## wurtzite-type Zn0.67Mg0.33O(0001) capacitor with N-terminated VN(111) electrodes at zero bias, 8 cation planes thick, ordered alloy with zigzag chains of the rarer cation, rock-salt VN strained to fit the film, abrupt single-domain model, at the interface that the polarization points toward
r²SCAN+rVV10 results
remark: not checked against measurements; an electrode reconstructed
area-normalised count of contacts from film zinc to electrode vanadium: 3.7 per nm²
min. contact length (film Zn to electrode V): 2.87 Å
interatomic distance averaged over Zn(film)···V(electrode) contacts: 2.87 Å
area-normalised count of contacts from film magnesium to electrode vanadium: 7.3 per nm²
min. contact length (film Mg to electrode V): 3.11 Å
interatomic distance averaged over Mg(film)···V(electrode) contacts: 3.29 Å